Zn7Fe22O40 (space group P1, no. 1)
functional: r2SCAN+U
formation energy: -1.7 eV per atom

MnFeSe2I (space group P2, no. 3)
functional: r2SCAN+rVV10
calculated least direct gap: 0.63 eV

Mg6As (space group P-1, no. 2)
functional: r2SCAN
volume: 23 Å³ per atom

CsPbVSe4 (space group Pnma, no. 62)
functional: r2SCAN+rVV10
magnetic moment: 0.0 μB per atom